Computed values

| compound | symmetry | case | functional | remark | surface energy per unit area [J/m²] |
|---|---|---|---|---|---|
| Au3InMg4 (10-10) | R-3m, No. 166 | 4.1 Å thin film | hybrid DFT (HSE06) | doubtful: it includes the strain energy of another functional's geometry | 0.9 |
| AgBaMg (1 0 0) | P4/nmm, No. 129 | 9.4 Å thin film | DFT (r2SCAN) | - | 0.5 |
| Al2O5V (0 0 1) | Cmcm, No. 63 | 9.6 Å thin film | DFT (r2SCAN) | - | 1.0 |
| AgAu2Cu2Pd2 (0 0 1) | C2/m, No. 12 | 11.8 Å thin film | DFT (r2SCAN) | - | 1.4 |
| CoScZr2 (1 0 0) | Pnma, No. 62 | 9.2 Å thin film | hybrid DFT (HSE06) | doubtful: it includes the strain energy of another functional's geometry | 1.8 |
| PtFeO2 | R-3m | (11-20) surface, 5.6 Å film | DFT (PBEsol) | doubtful | 1.5 |
| AgGa2Sc2 (1 0 0) | P4/mbm, No. 127 | 10.1 Å thin film | DFT-LDA | doubtful: it includes the strain energy of another functional's geometry | 1.8 |
| Pd2Ag7 | P-31m | (0001) surface, 13.9 Å film | hybrid DFT (HSE06) | doubtful: it includes the strain energy of another functional's geometry | 0.8 |
| Ba5Sr4 (1 0 0) | I4/mmm, No. 139 | 14.3 Å thin film | vdW-DF-cx | doubtful: it includes the strain energy of another functional's geometry | 0.7 |
| Ag2V3 (1 1 0) | I4/mmm, No. 139 | 8.5 Å thin film | r2SCAN+SOC | doubtful: it includes the strain energy of another functional's geometry | 1.8 |
| CoMn2Zn (1 1 0) | F-43m, No. 216 | 4.0 Å thin film | DFT (PBEsol) | - | 2.3 |
| GeScTb (0 0 1) | I4/mmm, No. 139 | 7.7 Å thin film | SevenNet-l3i5 (machine-learned potential) | - | 0.5 |
| O4SeSr (1 0 0) | Cmcm, No. 63 | 11.2 Å thin film | DFT (PBEsol) | - | 0.3 |
| As2Ga2InSb (1 0 0) | I-4m2, No. 119 | 4.2 Å thin film | DFT-LDA | doubtful: it includes the strain energy of another functional's geometry | 0.6 |
| BiFrPb (1 0 0) | Imm2, No. 44 | 10.3 Å thin film | MS1 | doubtful: it includes the strain energy of another functional's geometry | 0.1 |
| Mo5Ta3 (1 0 0) | I4mm, No. 107 | 9.0 Å thin film | EAM (force field) | - | 2.1 |
| LuPb2 (1 0 1) | I4/mmm, No. 139 | 10.9 Å thin film | r2SCAN+rVV10+SOC | - | 0.8 |
| CuSc5Zn4 (1 0 1) | P4/mmm, No. 123 | 9.6 Å thin film | optPBE-vdW | doubtful: it includes the strain energy of another functional's geometry | 1.6 |
| AgCu3 | P4/mmm | (110) surface, 7.6 Å film | EAM (force field) | - | 1.2 |
| Cl4Cs2O2Os (1 0 0) | I4/mmm, No. 139 | 3.6 Å thin film | HISS | doubtful: it includes the strain energy of another functional's geometry | 0.1 |
| LiO3Re (11-20) | R3c, No. 161 | 5.1 Å thin film | r2SCAN+rVV10 | doubtful: it includes the strain energy of another functional's geometry | 1.5 |
| CaFHO (1 0 0) | Pmn21, No. 31 | 8.8 Å thin film | hybrid DFT (HSE06) | - | 0.8 |
| D022 Ni3W (1 0 0) | - | 8.9 Å thin film | DFT (PBEsol) | - | 3.1 |
| CrRbSe2 (11-20) | R3m, No. 160 | 7.6 Å thin film | DFT (r2SCAN) | - | 0.5 |
| K2PdS2 (1 0 0) | Immm, No. 71 | 5.4 Å thin film | optB88-vdW | doubtful: it includes the strain energy of another functional's geometry | 1.0 |
| As2SSc6 (0 1 0) | C2/m, No. 12 | 7.4 Å thin film | DFT (PBEsol) | - | 1.5 |
| RuV3 (0 0 1) | Cmcm, No. 63 | 10.4 Å thin film | WC | doubtful: it includes the strain energy of another functional's geometry | 3.2 |
| Ca4In5Y (1 1 0) | P4/mmm, No. 123 | 10.7 Å thin film | SevenNet-l3i5 (machine-learned potential) | - | 0.5 |
| TiCoAs | Pnma | (010) surface, 5.5 Å film | hybrid DFT (HSE06) | doubtful: it includes the strain energy of another functional's geometry | 2.4 |
| CuF6Zr (0 0 1) | C2/m, No. 12 | 4.1 Å thin film | DFT (r2SCAN) | - | 0.3 |
| CSi7 (1 0 0) | I-42m, No. 121 | 12.9 Å thin film | DFT (PBEsol) | - | 1.7 |
| ordered Cd0.5Zn0.5S (1 0 0) | Pmn21, No. 31 | 3.9 Å thin film | DFT (PBEsol) | - | 0.4 |